Simulation summary

| crystal | symmetry | case | theory | remark | G_ball/W (ΔE_F = -0.2 eV) [G₀/nm] | G_ball/W (ΔE_F = -0.1 eV) [G₀/nm] | G_ball/W (ΔE_F = +0.1 eV) [G₀/nm] | G_ball/W (ΔE_F = +0.2 eV) [G₀/nm] |
|---|---|---|---|---|---|---|---|---|
| osmium monosilicide | Pm-3m | freestanding (110) thin film (t = 1.46 nm), 7 atomic layers, 300 K, current along [001] | RPBE on rescaled r2SCAN geometries | not checked against measurements | 13.5 | 12.4 | 11.0 | 11.3 |